Within DFT-r2SCAN, ScPd6Au5 (Immm) is found to have an elastic constant C44 of 80.7 GPa, an elastic constant C55 of 51.2 GPa and an elastic constant C66 of 74.9 GPa.